Simulation summary

Crystal	Space group	Theory	Result
monoclinic C3Cr2Ti4Zn3	C2/c, no. 15	DFT (r2SCAN)	plasma frequency ω_p 1.50 eV; rms Fermi velocity ⟨v_F²⟩^(1/2) 1.68 ×10⁵ m/s; ρλ 43.2 ×10⁻¹⁶ Ω m²; minimum unscreened plasma frequency 0.96 eV; largest principal value of ω_p 1.71 eV; ρ_0λ along the best axis 36.2 ×10⁻¹⁶ Ω m²
monoclinic Nb3Si4Y2	P2_1/c, no. 14	DFT (r2SCAN)	plasma frequency ω_p 2.36 eV; rms Fermi velocity ⟨v_F²⟩^(1/2) 2.82 ×10⁵ m/s; ρλ 26.7 ×10⁻¹⁶ Ω m²; minimum unscreened plasma frequency 2.10 eV; largest principal value of ω_p 2.59 eV; ρ_0λ along the best axis 22.4 ×10⁻¹⁶ Ω m²
orthorhombic Al3Au4Zr2	Cmce, no. 64	DFT (r2SCAN)	plasma frequency ω_p 2.89 eV; rms Fermi velocity ⟨v_F²⟩^(1/2) 3.37 ×10⁵ m/s; ρλ 21.6 ×10⁻¹⁶ Ω m²; minimum unscreened plasma frequency 1.96 eV; largest principal value of ω_p 3.44 eV; ρ_0λ along the best axis 16.9 ×10⁻¹⁶ Ω m²
monoclinic AgCa4Ru	C2/c, no. 15	DFT (r2SCAN)	plasma frequency ω_p 2.56 eV; rms Fermi velocity ⟨v_F²⟩^(1/2) 3.66 ×10⁵ m/s; ρλ 28.8 ×10⁻¹⁶ Ω m²; minimum unscreened plasma frequency 2.11 eV; largest principal value of ω_p 3.10 eV; ρ_0λ along the best axis 20.3 ×10⁻¹⁶ Ω m²
monoclinic In5Te6	C2/m, no. 12	r2SCAN+rVV10	plasma frequency ω_p 4.01 eV; rms Fermi velocity ⟨v_F²⟩^(1/2) 8.67 ×10⁵ m/s; ρλ 28.0 ×10⁻¹⁶ Ω m²; minimum unscreened plasma frequency 3.84 eV; largest principal value of ω_p 4.30 eV; ρ_0λ along the best axis 24.6 ×10⁻¹⁶ Ω m²
tetragonal Al3RhRu2	P4/mmm, no. 123	DFT (r2SCAN)	plasma frequency ω_p 6.42 eV; rms Fermi velocity ⟨v_F²⟩^(1/2) 5.94 ×10⁵ m/s; ρλ 8.28 ×10⁻¹⁶ Ω m²; minimum unscreened plasma frequency 5.77 eV; largest principal value of ω_p 6.72 eV; ρ_0λ along the best axis 7.45 ×10⁻¹⁶ Ω m²
MgNiGe3	Cmmm	DFT (r2SCAN)	plasma frequency ω_p 4.78 eV; rms Fermi velocity ⟨v_F²⟩^(1/2) 7.63 ×10⁵ m/s; ρλ 17.6 ×10⁻¹⁶ Ω m²; minimum unscreened plasma frequency 2.46 eV; largest principal value of ω_p 5.93 eV; ρ_0λ along the best axis 12.0 ×10⁻¹⁶ Ω m²
cubic AlFe2W	Fm-3m, no. 225	DFT (r2SCAN)	plasma frequency ω_p 4.04 eV; rms Fermi velocity ⟨v_F²⟩^(1/2) 4.72 ×10⁵ m/s; ρλ 15.2 ×10⁻¹⁶ Ω m²
Ag5Sb4	I4/mmm	DFT (r2SCAN)	plasma frequency ω_p 5.35 eV; rms Fermi velocity ⟨v_F²⟩^(1/2) 8.97 ×10⁵ m/s; ρλ 16.2 ×10⁻¹⁶ Ω m²; minimum unscreened plasma frequency 5.03 eV; largest principal value of ω_p 5.95 eV; ρ_0λ along the best axis 13.6 ×10⁻¹⁶ Ω m²
rhombohedral AlFe	R-3m, no. 166	DFT (r2SCAN)	plasma frequency ω_p 3.24 eV; rms Fermi velocity ⟨v_F²⟩^(1/2) 2.91 ×10⁵ m/s; ρλ 22.8 ×10⁻¹⁶ Ω m²; minimum unscreened plasma frequency 3.24 eV; largest principal value of ω_p 3.25 eV; ρ_0λ along the best axis 19.8 ×10⁻¹⁶ Ω m²
orthorhombic Rh5TaTi6	Immm, no. 71	DFT (r2SCAN)	plasma frequency ω_p 3.60 eV; rms Fermi velocity ⟨v_F²⟩^(1/2) 3.32 ×10⁵ m/s; ρλ 13.6 ×10⁻¹⁶ Ω m²; minimum unscreened plasma frequency 2.83 eV; largest principal value of ω_p 4.59 eV; ρ_0λ along the best axis 8.54 ×10⁻¹⁶ Ω m²
Y3FeZn	C2/m	DFT (r2SCAN)	plasma frequency ω_p 2.20 eV; rms Fermi velocity ⟨v_F²⟩^(1/2) 2.50 ×10⁵ m/s; ρλ 27.9 ×10⁻¹⁶ Ω m²; minimum unscreened plasma frequency 1.89 eV; largest principal value of ω_p 2.61 eV; ρ_0λ along the best axis 21.8 ×10⁻¹⁶ Ω m²
tetragonal AuCa3Pd2	P4/mmm, no. 123	DFT (r2SCAN)	plasma frequency ω_p 5.05 eV; rms Fermi velocity ⟨v_F²⟩^(1/2) 7.90 ×10⁵ m/s; ρλ 17.5 ×10⁻¹⁶ Ω m²; minimum unscreened plasma frequency 4.79 eV; largest principal value of ω_p 5.17 eV; ρ_0λ along the best axis 16.0 ×10⁻¹⁶ Ω m²
tetragonal P3SY4	I4/mmm, no. 139	DFT (r2SCAN)	plasma frequency ω_p 3.89 eV; rms Fermi velocity ⟨v_F²⟩^(1/2) 8.08 ×10⁵ m/s; ρλ 26.3 ×10⁻¹⁶ Ω m²; minimum unscreened plasma frequency 3.75 eV; largest principal value of ω_p 3.97 eV; ρ_0λ along the best axis 25.1 ×10⁻¹⁶ Ω m²
tetragonal Mn2Si2U	I4/mmm, no. 139	DFT (r2SCAN)	plasma frequency ω_p 1.79 eV; rms Fermi velocity ⟨v_F²⟩^(1/2) 2.39 ×10⁵ m/s; ρλ 38.3 ×10⁻¹⁶ Ω m²; minimum unscreened plasma frequency 1.64 eV; largest principal value of ω_p 1.85 eV; ρ_0λ along the best axis 35.1 ×10⁻¹⁶ Ω m²
Ag3Ga2Al6	R-3m	DFT (r2SCAN)	plasma frequency ω_p 7.24 eV; rms Fermi velocity ⟨v_F²⟩^(1/2) 9.73 ×10⁵ m/s; ρλ 9.81 ×10⁻¹⁶ Ω m²; minimum unscreened plasma frequency 5.68 eV; largest principal value of ω_p 7.90 eV; ρ_0λ along the best axis 8.45 ×10⁻¹⁶ Ω m²